## the reaction MoO2(acac)2* → MoO2(CH3C(O)CC(CH3)O)(acac)* + H* on Mo(110) precovered with 9.1 NH per nm², 1.75 nm² cell, acac: acetylacetonate
optB88-vdW//rev-vdW-DF2 results
remark: the same calculation in rev-vdW-DF2 missed its lab check on clean surfaces' barriers; the layer has a lower arrangement that the search missed; the layer rearranges into a higher form than its reference, and a lower one may exist
TS energy shift, covered minus clean surface, gas-referenced: 1.41 eV

## reaction MoH2Cp2* → MoHCp2* + H* on Si-terminated tetragonal MoSi2(112) precovered with 3.6 N(CH3)2 per nm², cell cross-section 1.65 nm^2
r2SCAN+rVV10//rev-vdW-DF2 results
remark: the same calculation in rev-vdW-DF2 missed its lab check on clean surfaces' barriers; it binds differently on the clean surface
TS energy shift, covered minus clean surface, gas-referenced: 1.10 eV

## surface reaction Si<sub>3</sub>H<sub>8</sub>* → SiH<sub>3</sub>SiHSiH<sub>3</sub>* + H* on CsCl-type RuSi (110), Ru/Si-terminated, carrying 14.4 Si per nm² beforehand, cell cross-section 0.97 nm^2
rev-vdW-DF2 results
remark: this method missed its lab check on clean surfaces' barriers; the surface itself rearranges; the clean surface was searched harder than the layer; it binds differently on the clean surface
TS energy shift, covered minus clean surface, gas-referenced: 3.27 eV

## reaction Ru(C2H5)Cp(CO)2* + H* → RuCp(CO)2* + C2H6* on Ru(10-15) precovered with 11.8 H per nm², cell cross-section 1.69 nm^2
rev-vdW-DF2 results
remark: this method missed its lab check on clean surfaces' barriers; it binds differently on the clean surface; the clean surface's cell may differ in width
TS energy shift, covered minus clean surface, gas-referenced: 0.76 eV